{"compound": "amorphous InGaZnO4 with 6.9 OH per nm²", "system": "Hf atom (bonded to 4 Cl, and to 2 O of the surface) of intact adsorbed HfCl4, coverage 0.86 per nm²", "method": "PBEsol ΔSCF on r²SCAN+rVV10 geometries", "remark": "its lab check passed, but had no case like this; one small patch, and a learned potential made the glass; the surface is metastable, as it has a lower form; its calibration, in a metal, may not carry over; a bond of the surface opens; less sure for a transition metal in a compound", "Hf 4f7/2 core-electron binding energy (CEBE) from the adsorbate-free substrate's vacuum level on a scale anchored to one measured line [eV]": 20.84}
{"compound": "polar Pca2₁ phase of ZrO2 with 6.25 cat.% Si", "system": "(001) film at -1% biaxial strain, one quasi-random Zr30Si2O64 cell", "method": "PBEsol", "remark": "not checked against measurements", "mean static k value at fixed strain": 27.0, "static relative permittivity εr along the film normal at constant strain": 31.7, "ε∞ (mean)": 5.38, "static dielectric tensor component ε11 at fixed strain, with 1 along the long axis a": 20.4, "ε22^S (static)": 28.8, "low-frequency dielectric constant along [001], the polar axis, at constant strain": 31.7}
{"compound": "a free-standing (100) film of 8 cation layers cut from anatase (I41/amd) TiO2", "system": "2×1 cell, with 2 NH3 taken up on each face per 72 Å² cell", "method": "one-shot HSE06 on r²SCAN+rVV10 orbitals and geometries", "remark": "not checked against measurements; sensitive to the arrangement of H; the k-mesh can miss a band edge", "mean ionization potential (IP) of the top and bottom surfaces [eV]": 6.91}
{"compound": "a bilayer of WSSe (S-W-Se from the bottom) on MoSe2 midway between AbA BaB and AbA CbC stacking", "system": "sites lettered from the bottom, anions in capitals, strained to a common lattice", "method": "rev-vdW-DF2", "remark": "not checked against measurements; sensitive to the choice of valence shells", "energy relative to AbA BaB stacking [meV per unit cell]": 22.32, "vertical distance between the nearest atomic planes of adjacent layers [Å]": 3.230}
{"compound": "α-cristobalite SiO2(101) with 4.9 single silanols per nm²", "system": "etch step (*O)2Si(OH)2 + HCOOH(g) → (*O)Si(OCHO)(OH)2 + *OH (HCOOH breaking the Si-O back bond; once the site has reacted with 1 H2O), 1.63 nm² cell", "method": "r²SCAN+rVV10", "slab valence band maximum (VBM) including surface states, relative to vacuum, before reaction [eV]": -8.41, "vacuum-aligned LUMO level of the starting slab [eV]": -1.82, "difference in outward supercell dipole between the transition state and the starting surface (TS minus surface) [e Å]": 0.65}
{"compound": "Si-terminated Ge(001)-(2×1), clean apart from the reaction site, with Si as the top atomic layer", "system": "reaction H* + H* → H2(g) (recombinative desorption) at the two atoms of one dimer (Si-H and Si-H), 2.56 nm² cell", "method": "transition-state theory on RPBE//r²SCAN+rVV10", "remark": "r2SCAN+rVV10 missed its lab check on barriers", "log k (base 10, s⁻¹), 300 °C": -5.9, "log k (base 10, s⁻¹), 400 °C": -3.0, "log k (base 10, s⁻¹), 500 °C": -0.8}
{"compound": "corundum (Al2O3)", "system": "O_i, in its lowest form at each charge", "method": "HSE06", "remark": "the supercell may bias an open shell's anisotropy; not checked against measurements", "thermodynamic transition level ε(+1/0) relative to the valence band maximum at a hydrostatic volumetric strain of -1.5% [eV]": 1.164, "thermodynamic transition level ε(+1/0) relative to the valence band maximum at a hydrostatic volumetric strain of +1.5% [eV]": 1.278, "defect level E(+1/0) − Ev, (001) biaxial strain of +2% [eV]": 1.114, "(+1/0) charge transition level above the VBM at -1% strain under uniaxial stress along [100], most favorable defect orientation [eV]": 1.183, "(+1/0) charge transition level above the VBM at +1% strain under uniaxial stress along [100], most favorable defect orientation [eV]": 1.229}
{"compound": "Al/Cu(111) (single adatom, 1.5% biaxial tensile strain)", "method": "transition-state theory on r²SCAN+rVV10", "remark": "not checked against measurements; only a scale, as the barrier is under 3 kT", "adatom hop rate per path along the easy diffusion direction at 25 °C [s⁻¹]": 4.2e+11, "adatom hop rate per path along the easy diffusion direction at 100 °C [s⁻¹]": 6.1e+11, "adatom hop rate per path along the easy diffusion direction at 250 °C [s⁻¹]": 9.2e+11, "adatom hop rate per path along the easy diffusion direction at 400 °C [s⁻¹]": 1.2e+12}
{"compound": "[Hf(NO3)(OH)(H2O)5]²⁺ complex in water", "system": "dodecahedral, singlet, ligand bound by 2 O; ligand, in any protonation state: nitrate", "method": "B3LYP-D4/C-PCM with no outer waters", "distance from the most positive H to its bonded O atom [Å]": 0.972, "zero-point vibrational energy [kJ mol⁻¹]": 403.2, "CN of Hf": 8}
{"compound": "ligand-exchange pathway from TiCl4 + SiH2I2 to TiCl3I + SiH2ClI in the gas phase", "method": "ωB97M-V//ωB97X-D3(BJ)", "Eckart-barrier tunneling enhancement factor at the highest saddle point at 100 °C": 1, "Eckart-barrier tunneling enhancement factor at the highest saddle point at 200 °C": 1, "Eckart-barrier tunneling enhancement factor at the highest saddle point at 300 °C": 1, "Eckart-barrier tunneling enhancement factor at the highest saddle point at 400 °C": 1}
{"compound": "interstitial-type H defect near the interface of an orthorhombic Hf0.5Zr0.5O2(100) layer on non-crystalline SiO2", "system": "2.8 Å into the amorphous SiO2 from interface 2, bonded to 1 O at charge +1, bonded to 1 Si + 1 Zr at charge -1", "method": "TASK", "remark": "one site in one model; a metastable level in HSE06; its depth differs with its charge; the same calculation in HSE06 missed its lab check", "Fermi energy, from the orthorhombic Hf0.5Zr0.5O2 VBM, at which charge states +1 and 0 are equally stable [eV]": 4.27, "Fermi energy, from the orthorhombic Hf0.5Zr0.5O2 VBM, at which charge states 0 and -1 are equally stable [eV]": 2.05}
{"compound": "the reaction 5/2 AlH3(N(CH3)3)(g) + 1/2 [RuF5]2(g) → Ru(s) + 5/2 AlHF2(g) + 5/2 N(CH3)3(g) + 5/2 H2(g)", "method": "RPBE//rev-vdW-DF2", "remark": "this method missed its lab check, putting depositions too far uphill", "electronic energy change of the reaction, ΔE [eV]": -9.26, "ΔG_rxn (200 °C, each gas at 1 bar) [eV]": -12.55, "ΔG_rxn (300 °C, each gas at 1 bar) [eV]": -13.17, "ΔG_rxn (400 °C, each gas at 1 bar) [eV]": -13.80}
{"compound": "reaction Rh(acac)3(g) + AlCl3(g) + 12 H2(g) → RhAl(s) + 15/2 C2H4(g) + 3 HCl(g) + 6 H2O(g)", "system": "acac: acetylacetonate", "method": "r²SCAN+rVV10//rev-vdW-DF2", "remark": "this method missed its lab check, putting depositions too far uphill", "electronic energy change of the reaction, ΔE [eV]": 1.79, "ΔG_rxn (200 °C, each gas at 1 bar) [eV]": -0.34, "ΔG_rxn (300 °C, each gas at 1 bar) [eV]": -1.03, "ΔG_rxn (400 °C, each gas at 1 bar) [eV]": -1.69}
{"compound": "titanium silicide Ti5Si3", "space_group": "No. 193", "system": "O_i, under 1 bar each of H2O and H2, if no compound forms", "method": "r2SCAN", "remark": "not checked against measurements; beyond the dilute limit, so only a formal value", "log10 of the oxygen solubility (atoms per host atom) at 100 °C": 43.3, "log10 of the oxygen solubility (atoms per host atom) at 400 °C": 22.8, "log10 of the oxygen solubility (atoms per host atom) at 800 °C": 13.4}
{"compound": "amorphous Si3N4 surface with 4.3 NH2 and 4.3 NH groups per nm² after MoF6 reacts with N-H* to form N-MoF5* and release HF", "system": "reaction MoF5* + H2 → MoHF4* + HF, 1.16 nm² cell", "method": "optB88-vdW//r²SCAN+rVV10", "remark": "not checked against measurements; its edge-sharing tetrahedra may be unusually reactive; one patch of a glass that a learned potential made; the precursor's own reaction is doubtful; the saddle may be that of another motion; the slab has a lower form", "activation energy Ea referenced to the adsorbed state [eV]": 1.01, "apparent activation energy relative to the separated reactants [eV]": 0.90}
{"compound": "silicon (100) surface (2×1) whose dimers each carry one hydrogen atom and one OH group, with all the groups on the same side of the row", "system": "Hf atom (bonded to 4 F, and to 2 O of the surface) of intact adsorbed HfF4, coverage 0.85 per nm²", "method": "HSE06 ΔSCF on r²SCAN+rVV10 geometries", "remark": "not checked against measurements; less sure, as electrons probably drifted into a level that the hole pulls down; less sure for a transition metal in a compound", "Hf 4f7/2 binding energy shift relative to Hf bonded to 4 F in gas-phase HfF4 [eV]": -3.36}